First-principles data

MgCu₂SiSe₄(100) surface in I4̄2m, 5.7-Å-thick slab
functional: PET-OMat-S (machine-learned potential)
remark: doubtful: the cells may differ in a second way, such as a distortion that only some of them made, so their differences needn't come from the stated change
surface formation energy: 0.3 J/m^2

scandium hafnium carbide ScHf₅C₆ in C2/m, (010) surface plane, 4.9-Å-thick slab
functional: HSE12s
remark: doubtful: it includes the strain energy of another functional's geometry
surface formation energy: 4.1 J/m^2

Sc-Au-Ga compound Sc₃Au₂Ga₄ in C2/m, (001) surface plane, 7.3-Å-thick slab
functional: HSE06
remark: doubtful: it includes the strain energy of another functional's geometry
surface formation energy: 1.2 J/m^2

MgNi2P2 in I4/mmm, (100) surface, 5.7 Å film
functional: r²SCAN
surface formation energy: 1.2 J/m^2

Zr-Pd-Al compound Zr₂PdAl in P4/mmm, (110) surface plane, 4.2-Å-thick slab
functional: LDA
remark: doubtful: it includes the strain energy of another functional's geometry
surface formation energy: 2.0 J/m^2

nickel germanide Ni₃Ge in I4/mmm, (100) surface plane, 5.4-Å-thick slab
functional: HSE06
remark: doubtful: it includes the strain energy of another functional's geometry
surface formation energy: 2.0 J/m^2

BiSO(100) surface in I4/mmm, 7.8-Å-thick slab
functional: PBEsol
surface formation energy: 0.5 J/m^2

YAsSe(010) surface in Pnma, 3.9-Å-thick slab
functional: HSE06
remark: doubtful: it includes the strain energy of another functional's geometry
surface formation energy: 0.5 J/m^2

lanthanum scandium oxide La₃ScO₆ in Amm2, (010) surface plane, 4.7-Å-thick slab
functional: HSE12s+SOC
remark: doubtful: it includes the strain energy of another functional's geometry
surface formation energy: 2.1 J/m^2

La-Rh-Sn compound LaRhSn₂ in Cmcm, (100) surface plane, 6.8-Å-thick slab
functional: HSE06
remark: doubtful: it includes the strain energy of another functional's geometry
surface formation energy: 1.2 J/m^2

Hf₆C₅O(010) surface in C2/m, 4.9-Å-thick slab
functional: PBEsol
surface formation energy: 4.4 J/m^2

Ca-In compound Ca₄In₃ in R3̄, (112̄0) surface plane, 14.5-Å-thick slab
functional: r2SCAN+D3(BJ)
remark: doubtful: it includes the strain energy of another functional's geometry
surface formation energy: 0.8 J/m^2